crystal & symmetry & method & remark & result & lab value \\
\hline
Nb1 O5 V1 & C2/m & DFT (r2SCAN) & - & r2SCAN-calculated ε_inf 5.56 & - \\
La2 O4 Si1 & P-1 & DFT (r2SCAN) & - & ρ_calc 5.37 g/cc; energy relative to competing phases 59 meV per atom; energy of cohesion 6.75 eV per atom & - \\
Mn3 Sb8 Zr1 & R-3 & DFT (r2SCAN) & - & magnetic moment 0.8 Bohr magnetons per atom & - \\
Cr1 Ta1 Ti1 & P3m1 & DFT (r2SCAN) & - & volume 16 A^3/atom & - \\
O4 Re1 Ti1 & Cmmm & DFT (r2SCAN) & - & ρ_calc 7.68 g/cc; energy of cohesion 6.34 eV per atom; density of states at the Fermi energy 0.054 per eV per atom & - \\
La3 Sb1 Si3 & Cmcm & DFT (r2SCAN) & - & energy relative to competing phases 53 meV per atom; energy of cohesion 4.98 eV per atom; density of states at the Fermi energy 0.43 per eV per atom & - \\
Co1 Ge1 Mn2 N1 & P4/mmm & DFT (r2SCAN) & - & calculated E_gap 0.0 eV & - \\
Ca2 Cu1 Li1 Ni6 O16 & P1 & r2SCAN+U & - & ρ_calc 4.11 g/cc; energy relative to competing phases 93 meV per atom & - \\
H2 Mg2 O5 Si1 (10-10) & P31m & r2SCAN+rVV10 & - & surface energy γ 1.9 J m-2 & - \\
Hf1 O2 & P-31m & DFT (r2SCAN) & - & formation energy -3.7 eV per atom & Hf1 O2 (monoclinic, P21/c): formation enthalpy -1144.7 kJ/mol, or -3.9547 eV/atom (298 K) \\
Mg2 O8 V3 & P63mc & hybrid DFT (HSE06) & - & volume 10 A^3/atom & - \\
Ga1 N4 Sc3 & P3m1 & DFT (r2SCAN) & the magnetic order is undecided & maximum local magnetic moment 0.22 Bohr magnetons; μ0M 0.01 T; abs((N_↑ − N_↓)/(N_↑ + N_↓)) at EF 44 %; E(lowest non-FM order) − E(FM) 0.0 meV per magnetic atom & - \\